Relaxed structures from a DFT study of C on Si's site near the interface of nitrided SiO2 on the polar faces of 4H-SiC

They can include metastable forms and reference structures, such as a clean host or a free molecule. Learned potentials proposed many of the starting structures, and made any amorphous part.

A periodic cell (C167H6N26O124Si243), relaxed in HSE06:
566
Lattice="10.6704 11.089 0 -11.524 11.089 0 -0.4669 -0.38 26.8402" pbc="T T T"
C -3.532 11.787 0.565
C 7.563 11.787 0.564
C 3.29 7.291 0.709
C 0.206 7.942 0.699
C -9.489 13.149 0.73
C 1.607 13.149 0.734
C 2.864 18.379 0.709
C -0.22 19.031 0.696
C -0.965 2.937 0.823
C -4.759 6.515 0.77
C -1.392 14.027 0.825
C -5.186 17.604 0.769
C 1.216 5.058 0.888
N -2.721 8.784 0.917
N 8.375 8.784 0.915
N -5.689 9.564 0.898
N 5.408 9.564 0.899
N -0.55 10.968 0.926
N 10.546 10.967 0.923
C 0.79 16.147 0.89
N -1.848 5.821 1.037
N -8.644 10.247 0.967
N 2.453 10.247 0.969
N -6.514 12.464 0.953
N 4.583 12.464 0.955
N -4.426 14.695 1.001
N 6.672 14.695 1.001
N -7.327 15.372 1.001
N 3.77 15.372 1.003
N -2.275 16.911 1.036
Si -6.069 7.852 1.309
Si 5.028 7.852 1.309
Si -1.049 9.285 1.321
Si -3.992 10.005 1.281
Si 7.105 10.005 1.281
Si -1.792 12.221 1.332
Si 9.305 12.22 1.33
Si -1.476 20.374 1.317
Si 0.768 3.33 1.445
Si 2.948 5.516 1.447
Si -3.05 7.074 1.427
Si 1.993 8.548 1.353
Si -6.956 10.756 1.389
Si 4.141 10.757 1.391
Si -9.944 11.412 1.379
Si 1.153 11.412 1.382
Si -4.84 12.989 1.376
Si 6.258 12.989 1.376
Si -7.761 13.677 1.387
Si 3.336 13.677 1.39
Si 0.341 14.42 1.448
Si 2.521 16.605 1.449
Si -3.477 18.163 1.427
Si 1.567 19.637 1.351
Si -2.319 4.133 1.459
Si -0.16 6.247 1.49
Si -2.747 15.223 1.459
Si -5.68 15.865 1.461
Si 5.418 15.865 1.461
Si -0.586 17.337 1.49
C -6.103 7.772 3.22
C 4.994 7.772 3.219
C 1.993 8.495 3.247
C -0.97 9.236 3.23
C -3.967 10.028 3.206
C 7.131 10.028 3.206
C -1.839 12.221 3.233
C 9.258 12.22 3.231
C 1.566 19.584 3.245
C -1.397 20.326 3.226
C 0.749 3.332 3.31
C -2.263 4.085 3.323
C 2.884 5.563 3.314
C -0.119 6.285 3.339
C -3.118 7.055 3.299
C -6.954 10.731 3.271
C 4.143 10.732 3.273
C -9.944 11.467 3.266
C 1.153 11.467 3.269
C -4.812 12.943 3.265
C 6.287 12.943 3.264
C -7.81 13.679 3.278
C 3.288 13.679 3.282
C 0.322 14.421 3.313
C -2.691 15.175 3.322
C -5.667 15.916 3.324
C 5.431 15.916 3.324
C 2.457 16.653 3.315
C -0.546 17.376 3.339
C -3.545 18.144 3.299
Si 0.3 1.604 3.897
Si 2.455 3.827 3.929
Si -0.546 4.557 3.941
Si -3.538 5.327 3.939
Si 4.584 6.062 3.922
Si 1.591 6.785 3.924
Si -1.407 7.536 3.922
Si -4.398 8.297 3.877
Si 6.699 8.297 3.877
Si -7.388 9.005 3.88
Si 3.709 9.004 3.881
Si 0.723 9.737 3.889
Si -2.258 10.485 3.863
Si 8.84 10.485 3.862
Si -5.248 11.227 3.897
Si 5.851 11.228 3.897
Si -8.235 11.958 3.905
Si 2.861 11.958 3.91
Si -0.126 12.692 3.901
Si -3.116 13.44 3.907
Si 7.983 13.438 3.909
Si -6.098 14.177 3.917
Si 5.003 14.177 3.916
Si 2.029 14.918 3.93
Si -0.975 15.649 3.939
Si -3.967 16.417 3.94
Si 4.158 17.151 3.923
Si 1.165 17.876 3.925
Si -1.834 18.628 3.923
Si 0.296 20.825 3.884
C 0.301 1.606 5.784
C 2.448 3.832 5.811
C -0.544 4.563 5.819
C -3.538 5.322 5.816
C 4.581 6.063 5.805
C 1.588 6.79 5.81
C -1.408 7.535 5.806
C -4.402 8.281 5.782
C 6.695 8.282 5.782
C -7.387 9.003 5.785
C 3.71 9.003 5.785
C 0.727 9.735 5.785
C -2.262 10.478 5.767
C 8.838 10.478 5.766
C -5.251 11.225 5.797
C 5.85 11.225 5.794
C -8.233 11.962 5.794
C 2.864 11.962 5.801
C -0.126 12.695 5.791
C -3.112 13.438 5.797
C 7.99 13.435 5.8
C -6.096 14.18 5.806
C 5.009 14.18 5.803
C 2.023 14.924 5.811
C -0.974 15.658 5.815
C -3.967 16.413 5.817
C 4.155 17.151 5.806
C 1.162 17.883 5.814
C -1.835 18.629 5.808
C 0.301 20.823 5.777
Si 0.741 3.327 6.423
Si -2.261 4.081 6.415
Si 2.877 5.562 6.422
Si -0.126 6.301 6.419
Si -3.118 7.048 6.426
Si -6.102 7.783 6.424
Si 4.995 7.783 6.425
Si 2.008 8.512 6.431
Si -0.979 9.256 6.42
Si -3.97 9.997 6.415
Si 7.13 9.998 6.413
Si -6.961 10.727 6.423
Si 4.142 10.728 6.421
Si -9.942 11.457 6.388
Si 1.155 11.457 6.407
Si -1.834 12.196 6.402
Si 9.27 12.193 6.406
Si -4.818 12.947 6.425
Si 6.284 12.946 6.427
Si -7.802 13.685 6.426
Si 3.304 13.689 6.421
Si 0.311 14.423 6.417
Si -2.69 15.172 6.414
Si -5.673 15.911 6.43
Si 5.427 15.911 6.43
Si 2.451 16.653 6.424
Si -0.554 17.394 6.418
Si -3.545 18.14 6.427
Si 1.582 19.607 6.434
Si -1.403 20.351 6.423
C -1.393 1.097 8.288
C 0.744 3.322 8.31
C -2.267 4.087 8.285
C -5.247 4.821 8.316
C 2.879 5.56 8.296
C -0.13 6.303 8.293
C -3.115 7.044 8.317
C -6.105 7.778 8.311
C 4.993 7.777 8.314
C -9.092 8.523 8.335
C 2.006 8.509 8.327
C -0.978 9.258 8.313
C -3.975 9.994 8.307
C 7.13 9.995 8.304
C -6.97 10.727 8.323
C 4.142 10.726 8.316
C -9.939 11.451 8.25
C 1.159 11.452 8.285
C -1.834 12.191 8.279
C 6.287 12.948 8.315
C -4.818 12.951 8.31
C -7.803 13.684 8.31
C 3.311 13.693 8.298
C 0.312 14.425 8.297
C -2.696 15.178 8.284
C -5.679 15.908 8.317
C 2.453 16.657 8.301
C -0.559 17.399 8.291
C -3.541 18.137 8.319
C -1.396 20.359 8.32
Si -1.003 2.835 8.87
Si -3.963 3.592 8.939
Si 1.168 5.086 8.89
Si -1.827 5.803 8.936
Si -4.825 6.548 8.945
Si -2.688 8.772 8.942
Si -5.687 9.497 8.945
Si 5.424 9.495 8.948
Si -0.542 10.981 8.938
Si -3.538 11.717 8.935
Si 7.573 11.714 8.936
Si -6.526 12.454 8.941
Si 4.577 12.454 8.942
Si -9.496 13.125 8.915
Si 1.612 13.166 8.89
Si -1.43 13.925 8.867
Si -4.393 14.681 8.937
Si -7.385 15.41 8.95
Si 0.739 16.187 8.891
Si -2.254 16.894 8.934
Si -5.252 17.635 8.945
Si -3.104 19.868 8.939
Si -7.811 7.289 8.957
Si 3.289 7.276 8.958
Si 0.292 8.017 8.956
Si 2.432 10.233 8.958
Si -8.694 10.261 8.971
Si -11.601 10.992 8.956
Si 3.719 15.42 8.951
Si -0.134 19.111 8.955
C -1.014 2.835 10.713
C 1.175 5.072 10.744
C 1.626 13.155 10.749
C -1.437 13.923 10.714
C 0.74 16.2 10.749
C -3.955 3.599 10.831
C -1.825 5.799 10.835
C -4.826 6.55 10.839
C -2.695 8.782 10.833
C -5.723 9.496 10.839
C 5.423 9.484 10.846
C -0.534 10.988 10.842
C -3.537 11.723 10.829
C 7.607 11.714 10.83
C -6.527 12.457 10.827
C 4.581 12.456 10.835
C -9.527 12.955 10.804
C -4.385 14.686 10.827
C -2.249 16.891 10.832
C -5.247 17.633 10.838
C -3.08 19.894 10.828
C -7.831 7.31 10.858
C 3.28 7.262 10.863
C 0.278 8.005 10.863
C 2.427 10.226 10.867
C -8.821 10.372 10.911
C -11.429 11.047 10.89
C -7.399 15.389 10.852
C 3.718 15.431 10.858
C -0.148 19.103 10.857
Si 0.738 3.278 11.131
Si 0.309 14.424 11.14
Si -1.324 1.14 11.436
Si -2.228 4.062 11.438
Si -3.109 7.048 11.434
Si -4 10.006 11.448
Si 7.133 10.002 11.45
Si -7.008 10.752 11.449
C -9.929 11.473 11.429
Si -1.815 12.231 11.436
Si -4.826 12.963 11.434
Si 6.297 12.959 11.438
Si -2.658 15.154 11.434
Si -3.522 18.148 11.428
Si -5.231 4.826 11.478
Si 2.843 5.528 11.488
Si -0.116 6.255 11.489
Si -6.119 7.76 11.489
Si 4.987 7.75 11.491
Si -9.139 8.546 11.48
Si 1.985 8.49 11.486
Si -0.985 9.277 11.476
Si 4.146 10.726 11.46
Si 1.166 11.482 11.504
Si -7.849 13.642 11.453
Si 3.285 13.695 11.461
Si -5.667 15.901 11.475
Si 2.412 16.651 11.488
Si -0.546 17.367 11.487
Si -1.358 20.402 11.468
C 0.74 3.338 12.847
C 0.308 14.419 12.863
C -9.926 11.503 13.242
C -1.361 1.17 13.325
C -3.098 7.059 13.296
C -3.998 10.011 13.33
C 7.112 10.011 13.333
C -6.963 10.713 13.325
C 4.139 10.713 13.349
C -1.799 12.262 13.334
C -4.843 12.975 13.299
C 6.265 12.973 13.305
C -7.833 13.702 13.345
C -3.523 18.154 13.287
C -2.189 4.047 13.352
C -5.189 4.834 13.39
C 2.826 5.496 13.424
C -0.127 6.243 13.442
C -6.131 7.723 13.407
C 4.969 7.722 13.41
C -9.13 8.489 13.353
C 1.966 8.481 13.369
C -0.991 9.313 13.385
C 3.264 13.705 13.367
C -2.621 15.141 13.35
C -5.618 15.92 13.388
C 2.396 16.599 13.423
C -0.555 17.345 13.436
C -1.412 20.407 13.363
C 1.165 11.507 13.49
Si 0.381 1.818 13.813
Si -2.681 2.355 13.918
Si 2.217 3.725 13.867
Si -0.367 4.367 13.889
Si -3.429 5.331 13.918
Si -7.415 8.989 13.907
Si 3.683 8.982 13.924
Si -2.307 10.557 13.941
Si 8.807 10.556 13.93
Si -5.282 11.253 13.926
Si 5.832 11.252 13.938
Si -8.208 11.974 13.919
Si -0.069 12.932 13.888
Si -3.123 13.449 13.916
Si 1.784 14.83 13.877
Si -0.8 15.475 13.889
Si -3.856 16.427 13.911
Si -1.844 18.682 13.938
Si -6.546 5.964 14.05
Si 4.552 5.961 14.049
Si -1.419 7.58 13.951
Si -4.401 8.265 13.96
Si 6.701 8.267 13.959
Si -10.375 9.765 13.986
Si 2.91 11.98 14
Si -6.11 14.215 13.974
Si 5 14.218 13.984
Si 1.567 6.727 14.079
Si 0.716 9.742 14.063
Si 1.139 17.835 14.071
C 0.759 3.25 15.153
C 0.306 14.395 15.176
H -4.386 8.263 15.44
H 6.717 8.261 15.439
O -3.134 5.453 15.53
O 3.484 8.939 15.545
O -7.609 8.963 15.528
O -3.553 16.566 15.521
O -2.699 2.187 15.556
O -2.586 10.746 15.57
O 8.552 10.739 15.563
O -7.944 12.048 15.558
O 3.219 12.064 15.621
O -3.164 13.285 15.553
N -2.017 18.899 15.647
O 4.55 5.676 15.689
N -1.589 7.775 15.663
N -5.265 11.506 15.667
N 5.877 11.504 15.679
N -6.192 14.186 15.734
N 4.954 14.197 15.746
O 4.119 16.761 15.688
N 0.736 9.424 15.806
N -10.363 9.485 15.751
N 1.204 17.929 15.845
N 1.634 6.793 15.857
H 0.749 3.199 16.241
Si 7.5 11.843 16.18
Si -3.645 11.852 16.175
Si -6.535 12.544 16.25
Si 2.13 8.436 16.28
Si -8.978 8.491 16.254
Si 4.635 12.559 16.283
H 0.291 14.371 16.264
Si -2.1 6.317 16.423
Si -2.531 17.446 16.414
O -0.728 5.44 16.683
Si -0.615 8.773 16.689
Si -6.515 15.581 16.723
Si 4.59 15.587 16.728
O -1.158 16.577 16.687
Si -1.04 19.917 16.653
Si 0.613 6.256 17.173
Si 0.185 17.397 17.161
O -4.972 5.186 17.703
O -2.862 6.761 17.747
O 0.027 7.679 17.715
O -5.387 16.259 17.685
O -3.309 17.888 17.729
O -0.389 18.83 17.684
O 2.578 8.436 17.809
O -8.54 8.52 17.786
O -1.308 9.7 17.816
O 7.49 11.948 17.759
O -3.652 11.97 17.753
O -7.593 15.029 17.843
O 3.507 15.02 17.836
O -1.725 20.833 17.796
O -6.703 12.583 17.864
O 4.483 12.608 17.898
Si -4.212 6.351 18.519
Si -4.644 17.434 18.504
O 1.153 5.658 18.604
O 0.728 16.794 18.589
O -5.12 7.682 18.691
O 5.95 7.658 18.696
Si -7.547 13.674 18.744
Si 3.576 13.673 18.748
O 0.262 0.692 18.847
O -0.145 11.755 18.821
O 2.093 13.075 18.949
O -9.043 13.121 18.981
Si -1.082 10.484 19.206
Si 10.013 10.49 19.209
Si -8.643 8.899 19.335
Si 2.458 8.856 19.347
O -5.075 10.346 19.31
O 6.018 10.326 19.298
Si -3.91 11.476 19.256
Si 7.19 11.452 19.256
O 2.065 10.422 19.375
O -9.029 10.466 19.402
Si 1.295 11.835 19.561
Si -9.823 11.867 19.588
Si -5.568 8.846 19.726
Si 5.525 8.829 19.731
O -2.528 10.843 19.749
O 8.56 10.803 19.765
O -3.655 5.81 19.928
O -7.16 8.784 19.947
O -4.07 16.889 19.904
Si 0.678 6.377 20.021
O 3.936 8.77 19.976
Si 0.256 17.497 20.014
O -0.957 6.202 20.119
O 1.418 7.84 20.077
O -4.106 12.818 20.128
O 6.988 12.794 20.129
O -1.379 17.309 20.113
O 0.995 18.96 20.061
O -6.895 13.843 20.204
O 4.19 13.868 20.221
O -0.385 9.84 20.56
O -0.802 20.929 20.555
Si -2.292 5.498 20.743
Si -2.714 16.603 20.738
O -2.175 3.869 20.831
O -2.596 14.976 20.853
O -4.904 8.472 21.141
O 6.205 8.462 21.141
O -10.129 11.988 21.187
O 0.993 11.972 21.16
Si -3.179 2.689 21.322
Si -3.61 13.797 21.327
O 1.187 5.674 21.395
O 0.768 16.792 21.385
Si -6.397 13.692 21.731
Si 4.704 13.692 21.739
Si -10.894 10.695 21.831
Si 0.206 10.703 21.825
O -4.985 14.475 21.873
O 6.124 14.461 21.878
O -3.471 10.411 22.15
O -2.527 6.081 22.222
O 7.603 10.415 22.161
O -6.072 12.164 22.178
O 5.017 12.158 22.171
O -2.961 17.21 22.206
O -2.451 1.828 22.488
Si -4.477 9.207 22.496
Si 6.606 9.203 22.5
O -2.897 12.927 22.495
O -7.537 14.205 22.738
O -0.579 0.042 22.782
O -9.834 9.934 22.794
O 1.254 9.939 22.799
O -0.997 11.173 22.769
O 3.577 14.204 22.759
Si 1.292 5.779 22.999
Si -2.557 11.425 22.998
Si 8.537 11.414 23.004
Si 0.871 16.875 22.991
O -5.744 9.82 23.278
O 5.327 9.812 23.268
O -3.74 8.14 23.41
O 7.339 8.149 23.431
O 1.842 4.367 23.522
Si -3.361 6.589 23.486
O 2.336 6.916 23.462
Si 4.862 11.325 23.549
O 1.421 15.457 23.499
Si -3.789 17.689 23.485
O 1.916 18.007 23.464
Si -6.227 11.328 23.554
O -4.698 5.701 23.689
O -5.117 16.788 23.688
O -0.091 6.107 23.758
O -0.512 17.194 23.753
O -7.787 11.3 23.879
O 3.302 11.307 23.882
Si 3.19 3.66 24.024
Si 2.762 14.755 24.028
Si -9.06 10.365 24.157
Si 2.034 10.367 24.16
O -2.911 11.106 24.562
O 8.186 11.102 24.57
O -6.512 7.322 24.693
O 4.582 7.313 24.685
O 4.201 4.678 24.768
Si -5.807 5.868 24.84
Si 5.293 5.862 24.836
O -2.454 6.534 24.803
Si -8.107 7.528 24.802
Si 2.988 7.525 24.798
O -5.382 11.963 24.802
O 5.715 11.954 24.795
O 3.763 15.78 24.776
O -2.874 17.625 24.795
O -8.543 9.058 24.927
O 2.556 9.057 24.923
Si -0.971 6.046 25.113
O -10.006 11.234 25.129
O 1.091 11.234 25.136
O -8.875 13.632 25.064
O 2.214 13.642 25.068
Si -1.393 17.136 25.108
O -0.045 2.17 25.235
O -0.474 13.259 25.238
O -2.817 2.358 25.371
O -3.242 13.45 25.373
O -1.123 4.47 25.494
Si -3.917 11.953 25.526
Si 7.177 11.95 25.526
O -1.546 15.561 25.493
Si 1.434 1.661 25.691
Si 1.005 12.752 25.695
Si -1.359 2.91 25.846
Si -1.785 14.001 25.849
O 2.545 6.721 26.144
O -0.3 7.136 26.147
O 2.119 17.81 26.145
O -0.724 18.226 26.144
O -4.996 5.872 26.23
O -5.424 16.961 26.228
H 0.788 4.685 26.639
H 0.361 15.773 26.641
